Ti4B2C2O (space group P-3m1) | r2SCAN meta-GGA | magnetic moment per atom: 0.00 μ_B/atom
IrTe2 (iridium ditelluride) (space group P-3m1) | r²SCAN+rVV10 | magnetic moment per atom: 0.00 μ_B/atom
TaSi2 (space group Cccm) | r2SCAN meta-GGA | magnetic moment per atom: 0.00 μ_B/atom
SnGeTe2 (space group Cm) | r2SCAN meta-GGA | magnetic moment per atom: 0.00 μ_B/atom
Cs3AgZnGaSb3 (space group P-6) | HSE06+D3 | magnetic moment per atom: 0.00 μ_B/atom
HfTa4As5 (space group I4_1md) | r²SCAN+rVV10 | magnetic moment per atom: 0.00 μ_B/atom
cation-ordered wurtzite Zn3WN4 | HSE06 hybrid DFT | magnetic moment per atom: 0.00 μ_B/atom
InGaVO4 (space group R3m) | r2SCAN meta-GGA (remark: the magnetic order is undecided) | magnetic moment per atom: 0.00 μ_B/atom
Li2MgGeO4 (lithium magnesium germanate) (space group Pmn2_1) | r2SCAN meta-GGA | magnetic moment per atom: 0.00 μ_B/atom
PN3H6F2 (space group R32) | r²SCAN+rVV10 | magnetic moment per atom: 0.00 μ_B/atom
KSnSb (space group P3m1) | HSE06 hybrid DFT | magnetic moment per atom: 0.00 μ_B/atom
Cu4Mn13Al11Te32 (space group P-4) | r²SCAN+rVV10 (remark: the magnetic order is undecided) | magnetic moment per atom: 0.23 μ_B/atom
Ag2Zn2ThSiO4(AsO4)2 (space group I4_1/acd) | r2SCAN meta-GGA | magnetic moment per atom: 0.00 μ_B/atom
Cr3Si4 (space group I4/mmm) | r2SCAN meta-GGA | magnetic moment per atom: 0.00 μ_B/atom
ThMgAsN (space group P3m1) | r2SCAN meta-GGA | magnetic moment per atom: 0.00 μ_B/atom
Sc4Os7Ge6 (space group Im-3m) | r2SCAN meta-GGA | magnetic moment per atom: 0.07 μ_B/atom
CaMnSiS4 (space group Ama2) | r2SCAN meta-GGA | magnetic moment per atom: 0.00 μ_B/atom
Y3InO4Br2 (space group P4/mmm) | r2SCAN meta-GGA | magnetic moment per atom: 0.00 μ_B/atom
ScZr4C3ON (space group R3m) | r2SCAN meta-GGA | magnetic moment per atom: 0.00 μ_B/atom
CsFeAl2F9 (space group C2/c) | r2SCAN meta-GGA (remark: the magnetic order is undecided) | magnetic moment per atom: 0.00 μ_B/atom
V2Fe4GeSi (space group P4/mmm) | r2SCAN meta-GGA | magnetic moment per atom: 0.00 μ_B/atom
PbMnO3 (lead manganite) (space group R3m) | r²SCAN+U | magnetic moment per atom: 0.57 μ_B/atom
Dy2MgSi2 (space group P4/mbm) | r2SCAN meta-GGA (remark: 4f moments left out) | magnetic moment per atom: 0.00 μ_B/atom
Bi2SiTe4 (space group R-3m) | r²SCAN+rVV10 | magnetic moment per atom: 0.00 μ_B/atom
LiPtSe (space group F-43m) | r²SCAN+rVV10 | magnetic moment per atom: 0.00 μ_B/atom
LaVO2F (space group Pnma) | r²SCAN+U | magnetic moment per atom: 0.00 μ_B/atom
RbPrSe4 (space group I4/mcm) | r²SCAN+rVV10 (remark: 4f moments left out) | magnetic moment per atom: 0.00 μ_B/atom
KFe2P2 (space group I4/mmm) | r2SCAN meta-GGA | magnetic moment per atom: 0.00 μ_B/atom
normal spinel magnesium orthostannate (space group Fd-3m) | r2SCAN meta-GGA | magnetic moment per atom: 0.00 μ_B/atom
HfTaN3 (space group Pnma) | HSE06+D3 | magnetic moment per atom: 0.00 μ_B/atom
AgHgZnInSeS3 (space group P222_1) | r2SCAN meta-GGA | magnetic moment per atom: 0.00 μ_B/atom
Ba2Th3N4 (space group P-3m1) | r2SCAN meta-GGA | magnetic moment per atom: 0.00 μ_B/atom